Calculated properties

| crystal | symmetry | theory | computed band gap [eV] |
|---|---|---|---|
| Sr6N3H2I | P-3m1 | HSE | 2.8 |
| GaAlCr2O6 | R3 | HSE | 4.6 |
| Ti2TaNb3 | P-1 | r²SCAN | 0.0 |
| Fr4NaHg3F12 | Im-3m | HSE | 0.0 |
| Zn3InAlO6 | R3m | HSE | 3.1 |
| CuInZrTe2S | Cmcm | HSE | 0.4 |
| Ti6MoCu | I4/mmm | r²SCAN | 0.0 |
| KCuCl2F | I4/mcm | HSE | 3.2 |